Crystal & Symmetry & Theory & Result \\
\hline
SrCaCo4Ge4 & Cmmm & OFR2 & near-Fermi-level density of states (DOS, window half-width ≈ 0.2 eV) 0.428 states/eV per atom \\
cubic ordered V$_{3}$Sn$_{0.5}$Ge$_{0.5}$ & Pm$\bar{3}$ & TM & cell volume per atom 14.2 Å³ per atom \\